## GaAs in F-43m, recoiling As atom, bonded to 4 Ga, 144-atom cell at 0 K, kicked along [-0.08 -1 -0.75], 33° from pointing at a bonded neighbour, on a line that passes 0.6 Å from the As atom 4.0 Å ahead
r2SCAN molecular dynamics results
remark: not checked against measurements
minimum recoil energy to leave any persistent lattice defect: 23.7 eV
threshold displacement energy for Frenkel pair formation (not necessarily involving the struck atom): 23.7 eV

## SiC in F-43m, recoiling C atom, bonded to 4 Si, 184-atom cell at 0 K, kicked along [0.75 0.4 1], 54° from pointing at a bonded neighbour, on a line that passes 1.0 Å from the C atom 2.9 Å ahead
r2SCAN molecular dynamics results
remark: not checked against measurements
minimum recoil energy to leave any persistent lattice defect: 26.0 eV
threshold displacement energy for Frenkel pair formation (not necessarily involving the struck atom): 26.0 eV

## Si3N4, primary N recoil, β-Si3N4 structure, on a threefold axis, bonded to 3 Si, 182-atom cell at 0 K, kicked along [-0.81 1 -0.19 -0.42], 18° from pointing at a bonded neighbour, on a line that passes 0.6 Å from the Si atom 1.6 Å ahead
r2SCAN molecular dynamics results
remark: not checked against measurements
minimum recoil energy to leave any persistent lattice defect: 31.1 eV
threshold displacement energy for Frenkel pair formation (not necessarily involving the struck atom): 31.1 eV

## SiGe in F-43m, recoiling Si atom, bonded to 4 Ge, 144-atom cell at 0 K, kicked about 3° off [-1-1-1], 68° from pointing at a bonded neighbour, on a line that passes 2.1 Å from the Ge atom 4.1 Å ahead
r2SCAN molecular dynamics results
remark: not checked against measurements
minimum recoil energy to leave any persistent lattice defect: 9.52 eV
threshold displacement energy for Frenkel pair formation (not necessarily involving the struck atom): 9.52 eV

## Si in Fd-3m, No. 227, primary Si recoil, PKA bonded to 4 Si, 144-atom supercell, T = 0 K, recoil about 3° off [-2-1-1] and 59° from the direction to a bonded neighbor, impact parameter 0.8 Å with the Si atom 4.4 Å ahead
r2SCAN molecular dynamics results
remark: not checked against measurements; may be too low, as the damage wasn't relaxed
minimum recoil energy to leave any persistent lattice defect: 11.4 eV
threshold displacement energy for Frenkel pair formation (not necessarily involving the struck atom): 11.4 eV

## MgO in Fm-3m, No. 225, primary Mg recoil, 6-fold coordinated by O, 184 atoms in the cell, 0 K, knock-on direction ≈3° from [110] and 43° from an outward bond vector, Mg atom 3.0 Å ahead and 0.1 Å off that line
r2SCAN molecular dynamics results
remark: this method missed its lab check in oxides; the damage is inferred, as a replacement chain ran right across the periodic cell
minimum recoil energy to leave any persistent lattice defect: 34.2 eV
threshold displacement energy for Frenkel pair formation (not necessarily involving the struck atom): 34.2 eV

## Ge in Fd-3m, No. 227, primary Ge recoil, PKA bonded to 4 Ge, 144-atom supercell, T = 0 K, recoil about 3° off [110] and 37° from the direction to a bonded neighbor, impact parameter 0.2 Å with the Ge atom 4.0 Å ahead
r2SCAN molecular dynamics results
remark: not checked against measurements
minimum recoil energy to leave any persistent lattice defect: 31.1 eV
threshold displacement energy for Frenkel pair formation (not necessarily involving the struck atom): 31.1 eV

## Al2O3, recoiling O atom, corundum structure, bonded to 4 Al, 190-atom cell at 0 K, kicked about 3° off [11-20], 24° from pointing at a bonded neighbour, on a line that passes 0.2 Å from the O atom 4.8 Å ahead
r2SCAN molecular dynamics results
remark: this method missed its lab check in oxides
minimum recoil energy to leave any persistent lattice defect: 41.0 eV
threshold displacement energy for Frenkel pair formation (not necessarily involving the struck atom): 41.0 eV

## HfO2, primary O recoil, monoclinic baddeleyite structure, axes a < b < c, β = 99°, bonded to 3 Hf, 192-atom cell at 0 K, kicked about 3° off the line of one of its bonds, towards that neighbour, 3° from pointing at a bonded neighbour, 68° from the c axis, on a line that passes 0.1 Å from the Hf atom 2.0 Å ahead
r2SCAN molecular dynamics results
remark: this method missed its lab check in oxides; the pseudopotentials are a few % off in the closest collision
minimum recoil energy to leave any persistent lattice defect: 34.2 eV
threshold displacement energy for Frenkel pair formation (not necessarily involving the struck atom): 34.2 eV

## C in Fd-3m, No. 227, primary C recoil, PKA bonded to 4 C, 184-atom supercell, T = 0 K, recoil about 3° off [111] and 3° from the direction to a bonded neighbor, impact parameter 0.1 Å with the C atom 1.5 Å ahead
r2SCAN molecular dynamics results
remark: not checked against measurements
minimum recoil energy to leave any persistent lattice defect: 34.2 eV
threshold displacement energy for Frenkel pair formation (not necessarily involving the struck atom): 34.2 eV